* Li₂MoF₆ (No. 149), -1.5% biaxial strain in the (0001) plane: GGA-PBEsol net spin moment 0.22 Bohr magnetons per atom